With HSE06 ΔSCF on r2SCAN+rVV10 geometries, we obtain for a C atom (in C9H24HfN3; bonded to 3 H and N; one of 3 alike) of the adsorbed product of the step N-H* + Hf(NEtMe)4 → N-Hf(NEtMe)3* + HNEtMe on NH$_2$-functionalized α-cristobalite SiO$_2$(101) (4.9 groups/nm²) (surface coverage 0.61 nm⁻²) (remark: not checked against measurements; one of several forms of this termination; the surface is metastable, as it has a lower form; the product may have lower forms) a C 1s core-level shift (CLS) vs. C bonded to 3 H and N in gas-phase TEMAH, averaged over 4 such atoms of -1.06 eV.